First-principles data

| Crystal | Space group | Case | Theory | Remark | Result |
|---|---|---|---|---|---|
| Sc₂Ba₂Sb₂P | No. 139 | neutral P on the Sb site, 35-atom supercell, referenced to the pure elements | r2SCAN | - | energy of formation 0.35 eV |
| TiZr₃Hf₃N₇ | No. 107 | - | r²SCAN+SOC | - | DOS within ~0.4 eV of EF 0.336 states/eV per atom |
| D019 Co₃Mo | No. 194 | Ge replacing Co, substituted fraction x = 1/18 | PBEsol | - | unit-cell parameter a 5.063 Å; lattice constant c 4.055 Å; average distance from the dopant site to its 12 nearest neighbors 2.548 Å; relative variation of the volume per atom 1.382 % |
| Sn₄AuNi | No. 123 | neutral Sn on the Au site, 24-atom simulation cell | PBEsol | - | DOS within ~0.4 eV of EF 0.475 states/eV per atom |
| Sn₂Ga₃IrScY₂ | No. 38 | - | r2SCAN | - | E_form -0.77 eV/atom |
| FeMnB₃ (001) surface | No. 63 | 8.8 Å thick film | HSE06 | doubtful: it includes the strain energy of another functional's geometry | specific surface energy 2.53 J m-2 |
| Bi₃PS₃ (010) surface | No. 11 | 10.2 Å thick film | PBEsol+D3(BJ) | - | electron affinity 4.55 eV |
| Ga₃Co₄Mg | No. 166 | - | PET-OMat-S (machine-learned potential) | - | min. optical phonon freq. at Γ (imag. as negative) 125.2 cm-1 |